With GGA-PBE, we obtain for SiB2O5 in P21 a net magnetic moment μ of 0.00 μB/atom. With r²SCAN, we obtain for tetragonal spinel Cu<sub>2</sub>GeO<sub>4</sub> a volume per atom of 10.8 Å3/atom.